Computed values

[r2SCAN molecular dynamics] reconstructed bare monoclinic ZrO2(001), recoil ejection of O from the surface, O atom 1.62 Å below the topmost atom, with 3 O-Zr bonds to the surface, 12.44 eV recoil along the outward surface normal, 1.07 nm² cell, 0 K, single trajectory: sphere-integrated magnetic moment on the O after 4.45 fs = 0.00 Bohr magnetons, sphere-integrated magnetic moment on the O after 9.11 fs = 0.00 Bohr magnetons, sphere-integrated magnetic moment on the O after 13.29 fs = 0.00 Bohr magnetons, sphere-integrated magnetic moment on the O after 19.02 fs = 0.38 Bohr magnetons, sphere-integrated magnetic moment on the O after 25.66 fs = 0.88 Bohr magnetons, sphere-integrated magnetic moment on the O after 31.9 fs = 0.94 Bohr magnetons
[r2SCAN molecular dynamics] bare amorphous HfO2, recoil ejection of O from the surface, kick along the outward normal to the O atom, which has 4 O-Hf bonds to the surface and lies 2.20 Å below the highest atom, 1.19 nm² cell at 0 K, one trajectory after a recoil of 11.48 eV (remark: a learned potential made the glass): sphere-integrated magnetic moment on the O after 4.64 fs = 0.00 Bohr magnetons, sphere-integrated magnetic moment on the O after 9.56 fs = 0.00 Bohr magnetons, sphere-integrated magnetic moment on the O after 14.14 fs = 0.00 Bohr magnetons, sphere-integrated magnetic moment on the O after 20.7 fs = 0.53 Bohr magnetons, sphere-integrated magnetic moment on the O after 28.84 fs = 0.99 Bohr magnetons, sphere-integrated magnetic moment on the O after 36.77 fs = 1.07 Bohr magnetons